compound, symmetry, system, method, remark, result
orthorhombic CaTiO3, Pnma, "gap: G0W0, wavelength: 193, period: 100, width: 30, height: 150", "r2SCAN with the gap of G0W0 from r2SCAN, with independent particles", -, film refractive index at 193 nm 2.32; 193 nm k value of the film 1.75
CdGeO3, "C2/c, no. 15", -, DD-r2SCANH with spin-orbit coupling, -, excess of the smallest direct bandgap over the fundamental bandgap at the DD-r2SCANH level 0.17 eV
Hg2CdTe3 (010) surface, "Cc, no. 9", -, r2SCAN+rVV10, perhaps lowered by a distortion, surface energy per unit area 0.31 J/m2
Sr2RuTaO6, "P2_1/c, no. 14", -, "Meep, on r2SCAN with the gap of HSE06", -, 365 nm extinction ratio as a wire-grid polarizer 0.1 dB; wire-grid polarizer transmittance at 365 nm 96 %
Hf3ZrN4, "R-3m, no. 166", -, r²SCAN, -, root-mean-square band velocity at EF 9.82 10⁵ m/s; plasma frequency along the a axis 8.18 eV; ωp (E ∥ b) 8.18 eV; plasma energy along the c direction 7.62 eV
Zn2SnS4, "I-4, no. 82", -, evGW0, -, theoretical energy band gap 3.17 eV
Au2Sb3, "P6_3/mmc, no. 194", spin-orbit: if heavy, "Eliashberg theory (on r2SCAN's linear response, with PBEsol's spin-orbit correction)", -, "isotropic Eliashberg Tc 3.2 K; r2SCAN superconducting critical temperature from the anisotropic Eliashberg equations with any spin–orbit coupling (SOC) correction applied 3.4 K; total EPC strength 0.79; α²F-weighted log-average phonon energy from r2SCAN, including any correction for SOC 8.0 meV; r2SCAN electronic specific heat coefficient γ, including any spin-orbit correction 8.20 mJ/(mol K²); r2SCAN London penetration depth λL in the clean limit, including any SOC correction 47 nm"
TmRu, "Pm-3m, no. 221", -, r²SCAN, 4f moments left out, magnetization M 0.00 Bohr magnetons per atom
BaMg2Ga2N4, "Cm, no. 8", -, r²SCAN, -, "lattice thermal conductivity κa at 300 K from r2SCAN BTE calculations 7.56 W m⁻¹ K⁻¹; component of the lattice thermal conductivity tensor along b at 300 K (DFT-r2SCAN, BTE) 11.11 W m⁻¹ K⁻¹; r2SCAN BTE lattice thermal conductivity along c at 300 K 6.63 W m⁻¹ K⁻¹; MFP below which phonons contribute 50% of κ_lat at 300 K (r²SCAN, BTE) 82.2 nm; κL (avg., isotopically pure, 300 K, r2SCAN-BTE) 8.32 W m⁻¹ K⁻¹; Γ_4ph/Γ_total of heat-carrying phonons at 300 K (r2SCAN, BTE) 5.2 %"
Ba2Cu(AsO4)2, "C2/m, no. 12", -, r²SCAN, -, magnetization M 0.00 Bohr magnetons per atom
Ni4TiGeO8, F-43m, "temperature: 300, mass of: Ti, mass: 72.6", "Boltzmann equation in r2SCAN+U, with Ti's mass set to 72.6", without scattering by spins, "Tr(κph)/3 at T = 300 K from the phonon Boltzmann equation at the r2SCAN+U level, with one atomic species assigned a different mass 26.45 W m⁻¹ K⁻¹; largest principal value of the r2SCAN+U BTE lattice thermal conductivity tensor at 300 K after mass substitution on one element 26.45 W m⁻¹ K⁻¹; κ_lat along the lowest-conductivity axis (T = 300 K, BTE, r²SCAN+U, mass of one atomic species changed) 26.45 W m⁻¹ K⁻¹; r²SCAN+U Boltzmann-transport phonon thermal conductivity anisotropy factor (maximum/minimum) at 300 K with one element's atomic mass altered 1.00; average isotopically pure lattice thermal conductivity at 300 K (BTE, r2SCAN+U, atomic mass of one element modified) 27.01 W m⁻¹ K⁻¹; a-axis lattice thermal conductivity at 300 K (BTE, r2SCAN+U, atomic mass of one element modified) 26.45 W m⁻¹ K⁻¹"
ZnAl2Te4, "I-4, no. 82", -, "r2SCAN, of the electrons alone, at long wavelengths", -, birefringence 0.010; index of refraction 2.692
rock-salt PbSe, Fm-3m, (311) surface, r2SCAN+rVV10, -, surface energy per unit area 0.48 J/m2
Cd4TeSe3, "Pmm2, no. 25", -, HSE, -, theoretical energy band gap 1.28 eV
Hf3Zr9O4, "R32, no. 155", pair: Hf Zr, a learned potential, -, "minimum ΔE_swap for one atom pair (MLIP energies and geometries, no DFT relaxation) -0.01 eV; E(lowest other ordering) − E(crystal) from an ML potential (ML-relaxed cells without DFT relaxation, smallest cells only unless clearly negative in another) -1 meV atom⁻¹"
Sc4As3Te, "Cmmm, no. 65", -, r2SCAN+rVV10, -, volume 21.4 A^3/atom